Relaxed structures from a DFT study of the etch step (*N)2(*NH)Si(CH3) + HF(g) + H2O(g) → (*N)2SiF(CH3)···*NH2 + H2O(g) (HF adding across the Si-N back bond (to *NH), with H2O as the proton's relay) on β-Si3N4(0001) with 6.0 NH2 and 6.0 NH per nm²

They can include metastable forms, forms that only their symmetry keeps from distorting, and reference structures, such as a clean host or a free molecule. Many lattices were held, and may come from another functional. Learned potentials proposed many of the starting structures, and made any amorphous part.

A slab (1 C, 1 F, 49 H, 68 N, 1 O and 45 Si atoms), relaxed in r2SCAN+rVV10 with the first 60 atoms held:
165
Lattice="13.1581 0 0 -6.5791 11.3953 0 0 0 25" pbc="T T F"
H 10.907 0.976 6
H 6.859 1.361 6
H 1.971 1.461 6
H 4.328 4.775 6
H 0.28 5.159 6
H 8.55 5.26 6
H -2.251 8.573 6
H 6.859 8.958 6
H 1.971 9.058 6
H 4.546 1.866 6.36
H -0.657 2.727 6.36
H 9.269 3.005 6.359
H -2.033 5.664 6.36
H 5.922 6.525 6.36
H 2.689 6.803 6.359
H 4.546 9.463 6.36
H -0.657 10.323 6.36
H -3.89 10.602 6.359
N 8.772 0 7.197
Si 10.487 0.212 7.197
Si 7.731 1.379 7.197
Si 1.52 2.207 7.197
N -0.203 2.392 7.197
N 4.609 2.426 7.197
N 8.752 2.779 7.197
N 2.193 3.798 7.197
Si 3.908 4.011 7.197
Si 1.152 5.177 7.197
Si 8.099 6.006 7.197
N -1.97 6.225 7.197
N 6.376 6.191 7.197
N 2.173 6.577 7.197
N -4.386 7.597 7.197
Si -2.672 7.809 7.197
Si 7.731 8.975 7.197
Si 1.52 9.804 7.197
N -0.203 9.989 7.197
N 4.609 10.023 7.197
N -4.406 10.375 7.197
N 4.386 0 8.649
N 10.985 1.02 8.649
N 1.97 1.372 8.649
N 6.783 1.406 8.649
Si 5.059 1.591 8.649
Si -1.152 2.42 8.649
Si 9.251 3.586 8.649
N -2.193 3.799 8.649
N 4.406 4.818 8.649
N 0.203 5.205 8.649
N 8.549 5.171 8.649
Si -1.52 5.389 8.649
Si 5.427 6.218 8.649
Si 2.672 7.384 8.649
N 4.386 7.597 8.649
N -2.173 8.617 8.649
N 1.97 8.969 8.649
N 6.782 9.003 8.649
Si 5.059 9.188 8.649
Si -1.152 10.017 8.649
Si -3.908 11.183 8.649
Si 10.495 0.202 10.103
Si 7.744 1.386 10.1
Si 1.506 2.209 10.103
N -0.22 2.387 10.096
N 4.62 2.415 10.096
N 8.76 2.793 10.095
N 2.192 3.798 10.121
Si 3.912 4.002 10.107
Si 1.159 5.187 10.1
Si 8.084 6.002 10.105
N -1.964 6.209 10.095
N 6.359 6.193 10.1
N 2.178 6.591 10.092
N -4.386 7.596 10.136
Si -2.662 7.794 10.102
Si 7.742 8.985 10.088
Si 1.508 9.803 10.105
N -0.217 9.984 10.091
N 4.621 10.01 10.095
N -4.397 10.386 10.091
N 2.198 11.393 10.124
Si 5.091 1.586 11.548
N 6.793 9.019 11.549
Si 5.064 9.174 11.548
Si -1.159 10.001 11.55
Si -3.896 11.209 11.54
N 4.397 0 11.634
N 11.001 0.99 11.563
N 1.954 1.372 11.554
N 6.808 1.403 11.553
Si -1.159 2.404 11.561
Si 9.246 3.6 11.559
N 10.965 3.793 11.646
N 4.399 4.802 11.563
N 0.215 5.217 11.551
N 8.534 5.178 11.562
Si -1.503 5.379 11.556
Si 5.408 6.2 11.561
Si 2.657 7.401 11.554
N 4.379 7.594 11.641
N -2.168 8.595 11.558
N 1.948 8.975 11.56
N -0.158 2.421 12.944
N 4.596 2.466 12.918
N 8.756 2.718 12.938
N -2.015 6.242 12.94
N 6.418 6.232 12.935
N 2.171 6.515 12.932
Si 7.787 8.958 12.944
N -0.164 10.006 12.931
N -4.368 10.319 12.918
Si 10.476 0.22 13.027
Si 7.735 1.35 13.019
Si 1.542 2.192 13.033
Si 3.902 4.019 13.041
Si 1.151 5.146 13.01
Si 8.102 5.996 13.031
Si -2.665 7.815 13.024
Si 1.526 9.793 13.044
N 4.571 10.027 12.955
N 2.197 3.787 13.144
N -4.383 7.592 13.193
N 2.198 11.378 13.167
H 9.504 2.677 13.633
H -0.485 3.123 13.611
H -2.428 5.611 13.629
H 2.919 6.506 13.624
H 4.11 9.387 13.604
H -3.619 10.276 13.61
H -0.529 10.638 13.642
H 4.553 1.887 13.746
H 5.97 6.638 13.761
H 6.059 9.883 14.22
N 10.925 1.103 14.437
N 6.748 1.305 14.444
N 0.154 5.067 14.418
N 8.662 5.178 14.44
N -2.236 8.715 14.438
N 6.793 9.187 14.438
H 11.898 1.374 14.504
N 4.306 4.776 14.513
N 1.964 8.987 14.475
C 1.914 1.325 14.65
H 8.359 4.219 14.554
H -0.499 5.82 14.584
H 1.796 7.999 14.579
H -1.251 8.896 14.584
H 6.298 2.169 14.722
H 1.227 0.493 14.812
H 2.931 0.945 14.773
H 5.125 5.308 14.758
H 6.238 8.314 14.859
H 7.227 0.895 15.237
H 3.579 4.894 15.2
H 2.588 9.359 15.182
H 7.385 9.558 15.178
H 10.617 0.656 15.294
H 0.629 4.793 15.268
H 8.513 5.701 15.295
H -2.662 8.357 15.285
H 1.745 2.069 15.438
F 5.443 7.344 15.382
H 4.648 8.582 16.063
O 4.279 9.463 16.339
H 4.167 9.399 17.291

A slab (1 C, 1 F, 49 H, 68 N, 1 O and 45 Si atoms), relaxed in r2SCAN+rVV10 with the first 60 atoms held:
165
Lattice="13.1581 0 0 -6.5791 11.3953 0 0 0 25" pbc="T T F"
H 10.907 0.976 6
H 6.859 1.361 6
H 1.971 1.461 6
H 4.328 4.775 6
H 0.28 5.159 6
H 8.55 5.26 6
H -2.251 8.573 6
H 6.859 8.958 6
H 1.971 9.058 6
H 4.546 1.866 6.36
H -0.657 2.727 6.36
H 9.269 3.005 6.359
H -2.033 5.664 6.36
H 5.922 6.525 6.36
H 2.689 6.803 6.359
H 4.546 9.463 6.36
H -0.657 10.323 6.36
H -3.89 10.602 6.359
N 8.772 0 7.197
Si 10.487 0.212 7.197
Si 7.731 1.379 7.197
Si 1.52 2.207 7.197
N -0.203 2.392 7.197
N 4.609 2.426 7.197
N 8.752 2.779 7.197
N 2.193 3.798 7.197
Si 3.908 4.011 7.197
Si 1.152 5.177 7.197
Si 8.099 6.006 7.197
N -1.97 6.225 7.197
N 6.376 6.191 7.197
N 2.173 6.577 7.197
N -4.386 7.597 7.197
Si -2.672 7.809 7.197
Si 7.731 8.975 7.197
Si 1.52 9.804 7.197
N -0.203 9.989 7.197
N 4.609 10.023 7.197
N -4.406 10.375 7.197
N 4.386 0 8.649
N 10.985 1.02 8.649
N 1.97 1.372 8.649
N 6.783 1.406 8.649
Si 5.059 1.591 8.649
Si -1.152 2.42 8.649
Si 9.251 3.586 8.649
N -2.193 3.799 8.649
N 4.406 4.818 8.649
N 0.203 5.205 8.649
N 8.549 5.171 8.649
Si -1.52 5.389 8.649
Si 5.427 6.218 8.649
Si 2.672 7.384 8.649
N 4.386 7.597 8.649
N -2.173 8.617 8.649
N 1.97 8.969 8.649
N 6.782 9.003 8.649
Si 5.059 9.188 8.649
Si -1.152 10.017 8.649
Si -3.908 11.183 8.649
Si 10.499 0.197 10.103
Si 7.744 1.388 10.085
Si 1.508 2.209 10.106
N -0.219 2.388 10.094
N 4.619 2.416 10.094
N 8.758 2.792 10.095
N 2.195 3.8 10.124
Si 3.914 4.003 10.104
Si 1.161 5.189 10.101
Si 8.083 6.009 10.1
N -1.96 6.212 10.093
N 6.359 6.188 10.095
N 2.183 6.592 10.096
N 8.771 7.595 10.121
Si -2.666 7.798 10.106
Si 7.739 8.984 10.101
Si 1.507 9.8 10.104
N -0.215 9.99 10.095
N 4.621 10.008 10.098
N -4.4 10.386 10.093
N 2.196 11.394 10.136
N 6.793 1.416 11.541
Si 5.063 1.576 11.543
Si 9.249 3.616 11.549
Si -3.912 11.199 11.548
N 10.988 1.001 11.561
N 1.953 1.376 11.56
Si -1.166 2.414 11.553
N -2.196 3.803 11.637
N 4.421 4.788 11.565
N 0.221 5.215 11.554
N 8.526 5.177 11.554
Si -1.498 5.39 11.554
Si 5.421 6.199 11.562
Si 2.672 7.397 11.561
N -2.172 8.596 11.559
N 1.958 8.976 11.562
N 6.803 9.019 11.558
Si 5.084 9.179 11.559
Si -1.17 9.998 11.551
N -2.195 11.392 11.617
N 4.392 7.593 11.65
Si 7.775 1.347 12.935
N -0.177 2.44 12.936
N 4.576 2.429 12.945
N 8.76 2.727 12.936
N -1.999 6.247 12.937
N 6.431 6.22 12.942
N 2.184 6.512 12.94
N -0.155 10.048 12.922
N 4.565 10.042 12.943
N -4.394 10.327 12.93
Si 10.494 0.219 13.025
Si 1.515 2.188 13.04
Si 3.899 4.008 13.029
Si 1.154 5.145 13.017
Si 8.129 6.022 13.019
Si -2.666 7.816 13.046
Si 7.738 8.967 13.022
Si 1.522 9.795 13.027
N -4.378 7.608 13.148
N 2.199 3.779 13.155
N 2.197 11.388 13.199
H 9.532 2.663 13.604
H -0.497 3.147 13.601
H -2.407 5.616 13.628
H 2.938 6.456 13.628
H 6.098 6.908 13.621
H 4.157 9.407 13.63
H 4.283 1.784 13.677
H -0.665 10.368 13.746
H -3.821 10.544 13.738
N 10.911 1.133 14.431
N 6.773 1.524 14.447
H 6.261 2.411 14.417
N 4.359 4.883 14.441
N 0.16 5.064 14.425
N 8.714 5.208 14.42
N 6.749 8.893 14.433
N 2.067 8.967 14.436
H 11.883 1.4 14.526
H 5.334 5.156 14.486
H 1.798 7.998 14.543
N -2.109 8.462 14.534
H 8.409 4.269 14.625
H -0.519 5.797 14.582
H -1.102 8.4 14.631
H 6.089 9.643 14.587
H 5.98 0.783 14.654
C 1.804 1.315 14.664
H 1.123 0.467 14.766
H -2.369 9.393 14.846
H 2.814 0.964 14.881
F 4.849 0.019 14.985
H 10.549 0.755 15.297
H 7.382 1.542 15.263
H 4.098 4.395 15.293
H 0.659 4.832 15.274
H 8.796 5.777 15.251
H 7.252 8.662 15.28
H 1.98 9.478 15.304
H 1.549 2.059 15.431
H 4.66 1.289 16.074
O 4.75 2.176 16.495
H 4.264 2.111 17.321

A slab (1 C, 1 F, 49 H, 68 N, 1 O and 45 Si atoms), relaxed in r2SCAN+rVV10 with the first 60 atoms held:
165
Lattice="13.1581 0 0 -6.5791 11.3953 0 0 0 25" pbc="T T F"
H 10.907 0.976 6
H 6.859 1.361 6
H 1.971 1.461 6
H 4.328 4.775 6
H 0.28 5.159 6
H 8.55 5.26 6
H -2.251 8.573 6
H 6.859 8.958 6
H 1.971 9.058 6
H 4.546 1.866 6.36
H -0.657 2.727 6.36
H 9.269 3.005 6.359
H -2.033 5.664 6.36
H 5.922 6.525 6.36
H 2.689 6.803 6.359
H 4.546 9.463 6.36
H -0.657 10.323 6.36
H -3.89 10.602 6.359
N 8.772 0 7.197
Si 10.487 0.212 7.197
Si 7.731 1.379 7.197
Si 1.52 2.207 7.197
N -0.203 2.392 7.197
N 4.609 2.426 7.197
N 8.752 2.779 7.197
N 2.193 3.798 7.197
Si 3.908 4.011 7.197
Si 1.152 5.177 7.197
Si 8.099 6.006 7.197
N -1.97 6.225 7.197
N 6.376 6.191 7.197
N 2.173 6.577 7.197
N -4.386 7.597 7.197
Si -2.672 7.809 7.197
Si 7.731 8.975 7.197
Si 1.52 9.804 7.197
N -0.203 9.989 7.197
N 4.609 10.023 7.197
N -4.406 10.375 7.197
N 4.386 0 8.649
N 10.985 1.02 8.649
N 1.97 1.372 8.649
N 6.783 1.406 8.649
Si 5.059 1.591 8.649
Si -1.152 2.42 8.649
Si 9.251 3.586 8.649
N -2.193 3.799 8.649
N 4.406 4.818 8.649
N 0.203 5.205 8.649
N 8.549 5.171 8.649
Si -1.52 5.389 8.649
Si 5.427 6.218 8.649
Si 2.672 7.384 8.649
N 4.386 7.597 8.649
N -2.173 8.617 8.649
N 1.97 8.969 8.649
N 6.782 9.003 8.649
Si 5.059 9.188 8.649
Si -1.152 10.017 8.649
Si -3.908 11.183 8.649
Si 10.49 0.2 10.098
Si 7.738 1.386 10.102
Si 1.512 2.208 10.105
N -0.216 2.393 10.097
N 4.619 2.414 10.1
N 8.756 2.792 10.094
N 2.194 3.799 10.121
Si 3.913 4 10.099
Si 1.158 5.185 10.097
Si 8.083 6.007 10.101
N -1.964 6.209 10.095
N 6.357 6.19 10.096
N 2.179 6.59 10.096
N -4.386 7.596 10.129
Si -2.665 7.796 10.102
Si 7.741 8.987 10.1
Si 1.506 9.806 10.1
N -0.218 9.984 10.094
N 4.62 10.012 10.093
N -4.397 10.389 10.094
N 2.193 11.394 10.119
N 10.977 1.009 11.549
Si -1.168 2.408 11.549
N 0.211 5.203 11.547
N 1.97 1.382 11.557
N 6.8 1.404 11.556
Si 5.084 1.581 11.556
Si 9.235 3.6 11.556
N 10.955 3.796 11.65
N 4.397 4.811 11.553
N 8.523 5.175 11.557
Si -1.509 5.381 11.555
Si 5.41 6.21 11.555
Si 2.663 7.405 11.552
N -2.165 8.592 11.556
N 1.961 8.98 11.553
N 6.798 9.012 11.553
Si 5.08 9.188 11.553
Si -1.159 9.997 11.557
Si -3.906 11.199 11.555
N -2.186 11.39 11.649
N 4.383 7.602 11.652
N -0.158 2.393 12.924
N 4.597 2.472 12.928
N 8.729 2.732 12.94
N -2.024 6.242 12.942
N 6.41 6.231 12.947
N 2.138 6.533 12.926
N -0.153 9.992 12.94
N 4.581 10.059 12.936
N -4.403 10.323 12.928
Si 10.473 0.226 13.007
Si 7.715 1.358 13.032
Si 1.538 2.179 13.044
Si 3.884 4.013 13.007
Si 1.149 5.145 13.004
Si 8.109 6.009 13.018
Si -2.683 7.825 13.021
Si 7.729 8.966 13.015
Si 1.542 9.803 13.021
N 2.189 3.787 13.144
N 8.775 0 13.155
N 8.77 7.595 13.177
H -2.487 5.613 13.602
H 6.115 6.975 13.586
H 4.157 9.424 13.614
H -0.506 10.655 13.631
H -0.68 2.659 13.749
H 9.456 2.749 13.653
H 2.724 6.716 13.733
H -3.691 10.327 13.656
H 4.551 1.914 13.772
N 10.931 1.094 14.445
H 5.309 5.236 14.38
N 8.665 5.176 14.429
H -0.526 5.895 14.43
N -2.241 8.716 14.43
N 6.721 8.875 14.417
N 2.127 9.028 14.444
N 6.768 1.239 14.46
N 4.425 4.743 14.502
N 0.266 5.259 14.503
H 8.292 4.249 14.589
H -1.26 8.907 14.583
H 6.046 9.615 14.552
H 11.893 0.992 14.742
C 1.878 1.334 14.671
H 1.263 0.441 14.796
H 1.809 8.133 14.786
H 2.918 1.053 14.857
H 6.198 1.973 14.866
H -0.064 4.384 14.89
H 3.756 5.339 14.995
H 7.208 0.711 15.202
H 10.317 0.906 15.229
H 2.297 9.65 15.222
H 8.598 5.733 15.273
H -2.695 8.416 15.283
H 7.217 8.669 15.275
H 4.69 3.642 15.413
H 1.621 2.064 15.451
H 1.5 5.882 15.584
F 4.895 2.82 16.002
O 2.308 6.309 15.993
H 2.354 5.988 16.898
